Calculated properties

InTi4Zr [Cmmm, no. 65]
functional: r2SCAN meta-GGA
total magnetic moment per atom: 0.0 Bohr magnetons per atom

La2Pt4SbAs3 [P-4m2]
functional: r2SCAN meta-GGA
average partial charge on lanthanum by Bader partitioning: 1.68 e
average partial charge on platinum by Bader partitioning: -0.86 e
average partial charge on antimony by Bader partitioning: 0.39 e
average partial charge on arsenic by Bader partitioning: -0.10 e

In [I41/acd]
functional: r2SCAN meta-GGA
5s orbital population per In atom (occupied states): 1.2
occupied In 5s band centre relative to EF: -4.91 eV
5p orbital population per In atom (occupied states): 1.8
occupied In 5p band centre relative to EF: -3.27 eV

Pu2PaCs3Te6 [C2/m, no. 12]
functional: HSE06 hybrid DFT
theoretical lowest direct bandgap: 0.44 eV

CoRh2IrO8 [P2/m]
functional: r2SCAN+U
nearest-neighbour bond length d(Co–O): 1.89 Å
nearest-neighbour bond length d(Ir–O): 1.90 Å
nearest-neighbour bond length d(Rh–O): 1.95 Å

CsCl4F [C2/m, no. 12]
functional: r2SCAN+rVV10
cesium electric field gradient (Vzz): -13.3 ×10²¹ V/m²
cesium electric field gradient (EFG) asymmetry parameter: 0.33
modulus of the cesium nuclear quadrupole coupling e²Qq/h: 1.10 MHz
highest Cs NQR frequency: 0.234 MHz
fluorine electric field gradient (Vzz): 16.1 ×10²¹ V/m²
fluorine electric field gradient (EFG) asymmetry parameter: 0.03

NiNb6As2 [P-62m, no. 189]
functional: r2SCAN meta-GGA
ΔHf: -0.4 eV/atom

Li2FeV(PO4)2F2 [P-1]
functional: r2SCAN+U
theoretical band gap Eg: 1.5 eV

NbFeSr2O6 [P2_1/c, no. 14]
functional: r2SCAN+U
maximum spin moment within an atomic sphere: 4.02 μB
energy of the lowest competing magnetic order relative to the lowest altermagnetic order: -18 meV per magnetic atom

TlPuSn2Cl8 [P-1]
functional: r2SCAN+U
width of the fully spin-polarized energy window below the VBM: 0.44 eV
spin splitting between the conduction band edges: 1.37 eV

C12H13ClN2OS [P-1, no. 2]
functional: r2SCAN+rVV10
theoretical lowest direct bandgap: 3.34 eV

V5MoAl2 [I4/mmm]
functional: r2SCAN meta-GGA
ratio of absorption cross-section to particle volume for a small sphere suspended in water at wavelengths of 400 to 700 nm: 10 μm²/μm³
ratio of absorption cross-section to particle volume for a small sphere suspended in water at wavelengths of 700 to 1350 nm: 2.7 μm²/μm³

Sn3S2I2 [C2/m, no. 12]
functional: r2SCAN+rVV10
energy offset between the first and second valence bands: 0.53 eV

AuK3Se2 [R-3c, no. 167]
functional: r2SCAN+rVV10
G: 8.4 GPa
Young modulus: 22.2 GPa
Poisson ratio (ν): 0.32
calculated density: 3.85 g cm⁻³
bulk modulus B: 20.6 GPa
elastic anisotropy (universal index): 0.17

V(C4O4)F·2H2O [P2_1/c, no. 14]
functional: HSE06 hybrid DFT
theoretical band gap Eg: 3.0 eV

FeAl2I8 [C2/m]
functional: r2SCAN+U+rVV10
mean Fe spin magnetic moment including the spin polarization it induces: 4 μB